Molybdenum diffusing by the vacancy mechanism in nickel monoaluminide (space group #221) (on Ni's site, paired with a vacancy of Ni) was studied in RPBE on r2SCAN geometries (remark: the same calculation in r2SCAN missed its lab check; an upper bound), where its activation energy of diffusion at a fixed vacancy concentration equals 2.32 eV.